Computed values

GGA-PBEsol gives In substituting for Al (site 1 of 4) in Al (P31m) (1 in 54) a substitution energy of 0.7 eV.
DFT-LDA gives neutral antisite nickel on the aluminum sublattice in intermetallic LaNi2Al3 (P6/mmm, #191) (periodic cell with 36 atoms) an electronic density of states near the Fermi level (within about 0.4 eV) of 0.673 states/eV per atom.